First-principles data

Compound; Symmetry; System; Functional; Result
Cu1 P2 Sm1; I4/mmm, tetragonal; -; r²SCAN; "mass density 6.51 g/cm^3; formation energy with respect to competing phases 37 meV atom⁻¹; electronic density of states at the Fermi level N(E_F) 0.19 per eV per atom"
CoB; R-3m; -; r²SCAN; formation energy 0.00 eV per atom
B1 N1 U1; Cmcm, orthorhombic; -; r²SCAN; theoretical band gap 0.00 eV
Cl6 Pd1 Tl2; Fm-3m, cubic; -; r2SCAN+rVV10; magnetic moment 0.00 Bohr magnetons per atom
Ca1 O4 Y2; Fd-3m, cubic; -; GGA-PBE; formation energy -3.36 eV per atom
CsCl-type CaHg; Pm-3m, cubic; -; r²SCAN; magnetic moment 0.00 Bohr magnetons per atom
Tl2In4O7; P-3; -; r2SCAN+rVV10; volume per atom 15.7 A^3/atom
As5 Ru7 Sc4 Si1; Amm2, orthorhombic; -; r²SCAN; "mass density 8.11 g/cm^3; formation energy with respect to competing phases 27 meV atom⁻¹; crystal binding energy relative to isolated atoms 5.53 eV per atom; electronic density of states at the Fermi level N(E_F) 0.34 per eV per atom"
Gd2 Pt1 Sb2; P6_3mc, hexagonal; -; r²SCAN; "maximum magnetic moment on an individual atom 7.09 Bohr magnetons; magnetisation μ_0M 0.00 T; spin polarization ratio at the Fermi energy (absolute value) 19 %; E(lowest non-FM order) − E(FM) -8 meV per magnetic atom"
Cu1 Ir1 O6 Sr2; I4/m, tetragonal; -; r²SCAN; mass density 7.14 g/cm^3
Cs1 O6 Os1 W1; Imma, orthorhombic; -; r2SCAN+U; magnetic moment 0.00 Bohr magnetons per atom
Ca1 La1 N2 Ni1; Cmcm, orthorhombic; non-spin-polarized; r²SCAN; K_0 101 GPa
Co1 Lu2 Ni1 O6; P2_1/c, monoclinic; -; r2SCAN+U; magnetic moment 0.30 Bohr magnetons per atom
Ca2 In3; P4/m, tetragonal; -; the learned potential PET-MAD, at its own relaxed structure and not DFT's; "relaxed volume (MLIP only) 27.34 A^3/atom; E_form (relaxed and evaluated with an ML potential) -0.474 eV per atom; energy above the convex hull after relaxation with a machine-learned potential alone 108 meV atom⁻¹"
Mn8FeGe; I41/amd; -; r²SCAN; formation energy -0.04 eV per atom
cesium periodate (CsIO4); I4_1/amd, tetragonal; -; r²SCAN; theoretical band gap 3.58 eV